First-principles data

* amorphous GaZnO_x (Ga/Zn = 2/1), Ga atom (bonded to 4 O at 1.79 to 1.87 Å) (the higher in coupling of 2 such), quenched, defect-free, sample ID 4: HSE06 on r²SCAN geometries (remark: such values missed their lab check; a learned potential made the glass) ⁷¹Ga QCC (C_Q) 22.2 MHz